| compound | system | theory | remark | result |
|---|---|---|---|---|
| bond-breaking step NH3* → NH2* + H* on fluorine-precovered molybdenum (321), 10.8 F nm⁻² | A = 1.11 nm² | r2SCAN+rVV10//rev-vdW-DF2 | the same calculation in rev-vdW-DF2 missed its lab check on clean surfaces' barriers | activation barrier relative to the adsorbed reactant 1.01 eV; activation barrier for the back reaction starting from separately adsorbed products 1.31 eV; transition-state destabilisation relative to the clean surface, both energies referenced to the gas (positive = less stable) 0.81 eV |
| CH2OH* dissociation to CHOH* + H* on the HfN(100) surface exposing both Hf and N | - | r2SCAN+rVV10//rev-vdW-DF2 | the same calculation in rev-vdW-DF2 missed its lab check | activation barrier relative to the adsorbed reactant 1.67 eV |
| reaction CO* → C* + O* on Si-terminated HfSi(210) (axes b < c < a) | - | r2SCAN+rVV10//rev-vdW-DF2 | the same calculation in rev-vdW-DF2 missed its lab check; the surface itself rearranges | activation barrier relative to the adsorbed reactant 1.66 eV; transition-state energy referenced to the vapour-phase reactant 0.15 eV |
| acetylacetonate loss Rh(acac)(CO)2* → Rh(CO)2* + acac* over Rh(211) carrying a preadsorbed Al layer of 5.6 per nm² | 1.78 nm² cell, acac: acetylacetonate | RPBE//rev-vdW-DF2 | it may split as it lands; the barrier may be too high, as the path starts above the reactants' lowest state; further bonds break past the saddle | activation barrier relative to the adsorbed reactant 1.27 eV |
| the reaction Al(Me-amd)(C2H5)* → Al(Me-amd)* + C2H5* on Al-terminated NiAl(100) | Me-amd: N,N'-dimethylacetamidinate | r2SCAN+rVV10//rev-vdW-DF2 | the same calculation in rev-vdW-DF2 missed its lab check; the barrier may be too low, as DFT didn't follow the whole path | activation barrier relative to the adsorbed reactant 1.10 eV |
| the reaction CH3CH2OH* → CH2CH2OH* + H* on Ru(0001) precovered with 2.0 CH2CHCHCH2 per nm² | 1.02 nm² cell | rev-vdW-DF2 | this method missed its lab check on clean surfaces' barriers | activation barrier relative to the adsorbed reactant 0.80 eV; activation barrier for the back reaction starting from separately adsorbed products 0.95 eV |
| Ta(CH3)2(NH)Cl* dissociation into Ta(CH3)(NH)Cl* + CH3* on the nitrogen-terminated (10-11) surface of ε-TaN | - | r2SCAN+rVV10//rev-vdW-DF2 | the same calculation in rev-vdW-DF2 missed its lab check | activation barrier relative to the adsorbed reactant 0.71 eV |
| elementary step SiN(CH3)2* → N(CH3)2* + Si* over the Ti5Si3(0001) facet terminated by both silicon and titanium | - | r2SCAN+rVV10//rev-vdW-DF2 | the same calculation in rev-vdW-DF2 missed its lab check; run without spin, with rev-vdW-DF2's change with spin added; the program warned about an electronic state | activation barrier relative to the adsorbed reactant 1.06 eV |
| reaction Ti(NH3)CpCl* → Ti(NH3)(Cp)* + Cl* on N/Ti-terminated TiN(100) | - | r2SCAN+rVV10//rev-vdW-DF2 | the same calculation in rev-vdW-DF2 missed its lab check; the top lies below the separated reactants or products | activation barrier relative to the adsorbed reactant 0.75 eV |
| dissociation of adsorbed (CH3)2NNH2 into adsorbed CH3N(CH2)NH2 and H on CH2CHCH2-precovered Ir(111) (2.9 CH2CHCH2 per nm²) | A = 1.03 nm² | optB88-vdW//rev-vdW-DF2 | the same calculation in rev-vdW-DF2 missed its lab check on clean surfaces' barriers; the layer rearranges into a higher form than its reference, and a lower one may exist | activation barrier relative to the adsorbed reactant 0.68 eV; transition-state destabilisation relative to the clean surface, both energies referenced to the gas (positive = less stable) 0.65 eV |
| AlH(CH3)2(ads) → AlH(CH3)(ads) + CH3(ads) on the Al-terminated (110) surface of Al3Ta at a CH3O precoverage of 8.6 nm⁻² | A = 1.4 nm² | r2SCAN+rVV10//rev-vdW-DF2 | the same calculation in rev-vdW-DF2 missed its lab check on clean surfaces' barriers; the surface itself rearranges; the layer rearranges into a higher form than its reference, and a lower one may exist; an adsorbed state may be short-lived; the layer has a lower arrangement that the search missed; only an estimate, as no saddle converged | activation barrier relative to the adsorbed reactant 0.91 eV |
| AlHF(ads) → AlF(ads) + H(ads) on Al-terminated Ni2Al3(10-11) | - | r2SCAN+rVV10//rev-vdW-DF2 | the same calculation in rev-vdW-DF2 missed its lab check | activation barrier relative to the adsorbed reactant 0.43 eV |
| CH3CCHC(CH2)O* → CH2CCHC(CH2)O* + H* on Al/Cu-terminated η2-CuAl(001) (axes b < c < a) | - | optB88-vdW//rev-vdW-DF2 | the same calculation in rev-vdW-DF2 missed its lab check | activation barrier relative to the adsorbed reactant 1.50 eV |
| the reaction SiH2I2* → SiHI2* + H* on Si-terminated PtSi(011) (axes b < a < c) precovered with 3.8 CH3 per nm² | 1.58 nm² cell | RPBE//rev-vdW-DF2 | the reactant is unbound in this method, so this means little | activation barrier relative to the adsorbed reactant 0.02 eV |
| the reaction CH3CH(CH2)NC(CH3)NCH(CH3)CH3* → CH3CH(CH2)NC(CH2)NCH(CH3)CH3* + H* on Ni/Si-terminated NiSi(010) (axes b < a < c) | - | RPBE//rev-vdW-DF2 | may include a sideways shift of the top layer, which this method favours | activation barrier relative to the adsorbed reactant 0.90 eV |
| SiH3N(CH3)2* → N(CH3)2* + SiH3* on Cl-precovered, Si-terminated NiSi2(111) (8.7 Cl/nm²) | A = 1.15 nm² | r2SCAN+rVV10//rev-vdW-DF2 | the same calculation in rev-vdW-DF2 missed its lab check on clean surfaces' barriers; the surface itself rearranges | activation barrier relative to the adsorbed reactant 3.43 eV; transition-state energy referenced to the vapour-phase reactant 3.05 eV |